Simulation summary

compound  symmetry  system  theory  remark  result
AsPTe3  Cm  -  HSE06+D3(BJ)  -  V/N 25.6 Å3/atom
Pt2Mo-type VNi2  Immm  -0.8% biaxial strain in the (010) plane  MEAM (force field)  doubtful: it relaxed to a cell whose proportions differ from the given one's by over 8%  ΔE vs. the undeformed cell 2.538 meV atom⁻¹; average in-plane normal stress (+ tensile, − compressive) -4.251 GPa
Mg2Zn4SeTe5  P3m1  -  TASK  -  electron band mass 0.26 m₀
2H-SiC  P63mc  +6.75% shear strain between [11-20] and [1-100]  GFN1-xTB (tight binding)  -  ΔE vs. the undeformed cell 22.08 meV atom⁻¹; shear stress 9.254 GPa
CsIn4I5  I4/m  -  DFT-r2SCAN  -  lattice parameter along the a axis 11.30 Å; c 7.197 Å; volumetric mass density 4.435 g/cm³; mean nearest-neighbour (NN) spacing 3.401 Å
ZrNbZn6  P4/mmm  -  optB88-vdW  -  V/N 15.5 Å3/atom
CdHgS2  P-4m2  8 GPa  M06-HF  -  calculated electronic band gap 6.01 eV
SrRhGe3  I4mm  7.5 GPa  vdW-DF2  -  V/N 20.7 Å3/atom
CoNi8  I4/mmm  -  DFT-PBEsol  -  bulk modulus B0 233 GPa
Hf3NbN4  Pmmm  -  MACE-MPA-0 (machine-learned potential)  -  bulk modulus B0 273 GPa
Hg5Se3Te2  R3m  -  DFT-PBEsol  -  ΔEf -0.17 eV per atom
SbSeCl  C2/m  +3% (100) biaxial strain  r2SCAN+D3(BJ)  -  ΔE vs. the undeformed cell 6.777 meV atom⁻¹; average in-plane normal stress (+ tensile, − compressive) 1.266 GPa
H4SnP2F2  C2/m  -3% (001) biaxial strain  r2SCAN+D3(BJ)  -  longest H bond length in the first coordination shell 1.412 Å; out-of-plane strain ε⊥ for the (001) orientation 3.535 %
Sc5AlN6  P2/m  -  r2SCAN0  -  calculated electronic band gap 2.13 eV
1T-TaS2  -  -  r2SCAN+D3(BJ)  -  DOS near EF (about ±0.2 eV) 0.505 states/eV per atom; Fermi velocity averaged over the Fermi surface 5.318 10⁵ m/s
Si7C  Amm2  -  DFT-PBEsol  -  lattice parameter along the a axis 3.629 Å; unit cell dimension b 7.358 Å; c 10.35 Å; volumetric mass density 2.507 g/cm³; mean nearest-neighbour (NN) spacing 2.137 Å; minimum distance from Si to its nearest neighbors 1.982 Å
HfCu6Ga  P4/mmm  on the lattice of HfRh6Ga  HSE03  -  calculated electronic band gap 0.00 eV
Ta2CoRu5  I4/mmm  -  DFT-PBEsol  -  DOS near EF (about ±0.4 eV) 1.089 states/eV per atom
Zn4SSe2Te  Pmm2  -  DFT-PBEsol  -  V/N 22.8 Å3/atom
Y2SnSe4  C2/m  -  vdW-DF3-opt1  doubtful: it includes the strain energy of another functional's geometry  ΔEf -1.47 eV per atom
Ruddlesden-Popper Ba2ZrO4  -  applied [110]–[001] shear of +6.75%  DFT-HSE06  -  mean nearest-neighbour (NN) spacing 2.251 Å; longest Ba bond length in the first coordination shell 3.043 Å
Ba3LaO4  C2/m  -4.5% (001) biaxial strain  vdW-DF2  -  DOS near EF (about ±0.2 eV) 0.257 states/eV per atom; ΔE vs. the undeformed cell 42.80 meV atom⁻¹; average in-plane normal stress (+ tensile, − compressive) -7.459 GPa
Li2TlAsI6  R-3  +2% strain applied along the [0001] axis  DFT-PBEsol  -  lowest ω_opt(Γ) (< 0 if imaginary) 31.63 cm⁻¹; average ε∞ 6.030; long-wavelength refractive index n∞ averaged over polarisation directions 2.456
Zn3HgSe2STe  Pm  -  DFT-PBEsol  -  bulk modulus B0 58 GPa